Calculated properties

Calculations on a free-standing (101) film of 5 cation layers cut from tetragonal (P42/nmc) Hf0.5Zr0.5O2 (indexed on a 3.6 × 3.6 × 5.2 Å cell, Hf and Zr in alternate planes, with 4 × (O added as a peroxide) on each face per 45 Å² cell) with r²SCAN+rVV10 (remark: not checked against measurements; it may have no barrier to the lower form; only metastable) yield a surface excess stress parallel to the cell edge of length 7.16 Å (positive values indicate tension) of -2.77 N/m, an in-plane surface stress normal to the 7.16 Å lattice vector (positive = tensile) of 0.17 N/m and a surface shear stress magnitude along the 7.16 Å cell vector of 0.18 N/m.